Computed values

r2SCAN run on antifluorite magnesium methanide, biaxially strained by +2.25% in the (110) plane, cell otherwise fixed finished: computed smallest valence-to-conduction band gap at the same k-point = 1.592 eV
EAM (force field) run on ZrTi3Ag2Cu2 (I4mm) (remark: doubtful: it relaxed to a cell whose proportions differ from the given one's by over 8%) finished: transverse wave speed cT in a polycrystalline solid = 2.060 km/s, elastic Debye temperature θD = 269.6 K
PET-OMAD-S (machine-learned potential) run on Pd2MgCu3 (P4/mmm), on the lattice of Pd2AgCu3 (remark: without LO-TO splitting) finished: highest optical phonon frequency at Γ = 285 cm-1
PET-OMat-S (machine-learned potential) run on Ga2AgAu2 (P-3m1, No. 164) finished: lowest q = 0 optical phonon frequency ν_opt (minus sign if imaginary) = 40.51 cm-1
BLYP run on CrMoV2 (Fm-3m, No. 225), uniaxial [110] strain of +0.75% finished: average volume per atom = 14 Å3/atom
EAM (force field) run on Au2Ta3 (I4/mmm, No. 139) (remark: doubtful: it relaxed to a cell whose proportions differ from the given one's by over 8%) finished: elastic constant C44 = 65.05 GPa, Poisson's ratio (Voigt–Reuss–Hill average) = 0.375, longitudinal sound velocity vl (polycrystalline) = 3.564 km/s, transverse wave speed cT in a polycrystalline solid = 1.595 km/s, elastic Debye temperature θD = 203.5 K
DSH run on Ba2GeI6 (R-3m, No. 166) (remark: doubtful: the k-mesh, or the interpolation on it, may be too coarse) finished: computed smallest valence-to-conduction band gap at the same k-point = 3.890 eV
SOGGA run on GaAlCdSe3Te (P1, No. 1), -1.5% biaxial strain parallel to (100) finished: computed smallest valence-to-conduction band gap at the same k-point = 1.603 eV